Simulation summary

According to HSE06, Al₂Ga₂GeO₈ (C2/m, #12) has a calculated least direct gap of 5.03 eV.

At the HSE06 level, Ga₄Nb₃O₄₈Sb₄Sc₄TaTi₈ (Cm, #8) shows a calculated least direct gap of 3.98 eV.

At the HSE06 level, nitryl fluoride (Cc, #9) shows a calculated least direct gap of 6.94 eV.

At the HSE06 level, FO₄Tm₃ (R3̄m, #166) (remark: 4f levels left out) shows a calculated least direct gap of 6.04 eV.